Ba2N in R-3m by DFT-PBEsol -> formation energy from the elements -0.48 eV atom⁻¹
Ge₇Pb₄Si in P3m1, No. 156 by DFT-PBEsol (remark: doubtful: it includes the strain energy of another functional's geometry) -> formation energy from the elements 0.27 eV atom⁻¹
HfO₄Sn in Pmma, No. 51 by RPBE (remark: doubtful: it includes the strain energy of another functional's geometry) -> formation energy from the elements -2.22 eV atom⁻¹
Cd₃MgO₆Zn₂ in P3m1, No. 156 by PBE+D3(BJ) (remark: doubtful: it includes the strain energy of another functional's geometry) -> formation energy from the elements -1.42 eV atom⁻¹
SSe₅TaY in Pm, No. 6 by r2SCAN+D3(BJ) -> formation energy from the elements -1.03 eV atom⁻¹
Se₄SnV in P2/m, No. 10 by PBE+D3(BJ) -> formation energy from the elements -0.45 eV atom⁻¹
GaSe in P63/mmc by DFT (r2SCAN) (remark: doubtful: it includes the strain energy of another functional's geometry) -> formation energy from the elements -0.38 eV atom⁻¹ [measured: GaSe (phase not stated): formation enthalpy -161.2 kJ/mol]
S₄SeSn₂Te₃Zr₂, 2D slab by PET-OMAD-S (machine-learned potential) -> formation energy from the elements -0.74 eV atom⁻¹
Pt₃S₂Se₄ in R3, No. 146 by DFT-PBE (remark: doubtful: it includes the strain energy of another functional's geometry) -> formation energy from the elements -0.33 eV atom⁻¹
Mg₂SSe₆Si in R3, No. 146 by PBE+D3(BJ) -> formation energy from the elements -0.53 eV atom⁻¹
As₄Nb₃P₄Ta in Cm, No. 8 by DFT-PBEsol -> formation energy from the elements -0.67 eV atom⁻¹
C₃Hf₂NZr₂ in I4/mmm, No. 139 by DFT-PBEsol -> formation energy from the elements -1.27 eV atom⁻¹
CHfNNb in R3m, No. 160 by PET-OMAD-S (machine-learned potential) -> formation energy from the elements -1.26 eV atom⁻¹
Ga₆N₅P in P31m, No. 157 by MACE-MPA-0 (machine-learned potential) -> formation energy from the elements -0.36 eV atom⁻¹
CVW in Pmn2₁, No. 31 by DFT-PBE -> formation energy from the elements -0.36 eV atom⁻¹
Mg6SnZnO8 in C2/m by DFT (LDA) (remark: doubtful: it includes the strain energy of another functional's geometry) -> formation energy from the elements -2.48 eV atom⁻¹